Simulation summary

Formula  Symmetry  Functional  Result
Fe2NbSc  Fm-3m  r2SCAN meta-GGA  Sc-3d N(EF) per eV per Sc atom 0.28; Nb-4d N(EF) per eV per Nb atom 0.49; Fe-3d N(EF) per eV per Fe atom 0.68
C38H12F10N4  P-1  r2SCAN+rVV10  valence-band separation Ev1 − Ev2 0.30 eV
In2Au8Ge  Immm  r2SCAN meta-GGA  density of states at the Fermi energy 0.33 per eV per atom
HfAsP  P4/nmm  r2SCAN meta-GGA  bulk modulus 128 GPa